Ca2PI in R-3m
functional: the study of doping limits (r²SCAN+rVV10, against HSE06's band edges)
n-type doping limit below the conduction-band bottom: -0.65 eV
p-type doping limit above the valence-band top: 0.39 eV
higher doping limit: 0.39 eV

tetragonal RbBC4N4 in I41/a
functional: the study of doping limits (r²SCAN+rVV10, against HSE06's band edges)
n-type doping limit below the conduction-band bottom: 1.60 eV